First-principles data

neutral Si atom interacting with a neutral Zn atom in vacuum, lowest electronic state found, head-on collision, by centre-of-mass energy
functional: scalar-relativistic CCSD(T)
remark: not checked against measurements
distance of closest approach at 1 eV: 1.841 Å
distance of closest approach at 3 eV: 1.687 Å
distance of closest approach at 10 eV: 1.440 Å
distance of closest approach at 30 eV: 1.171 Å
distance of closest approach at 100 eV: 0.895 Å
distance of closest approach at 300 eV: 0.687 Å